Compound; Space group; Method; Result
Ba₂MnB₆O₁₂; #148; G0W0@HSE06; "least direct gap within one spin by G0W0 from HSE06 7.00 eV; splitting of the conduction edge between the spins by G0W0 from HSE06 0.06 eV; band gap by G0W0 from HSE06 6.75 eV; splitting of the valence edge between the spins by G0W0 from HSE06 1.91 eV"
Ga₄Al₂O₉; #2; DFT (r2SCAN); electronic permittivity by r2SCAN 3.48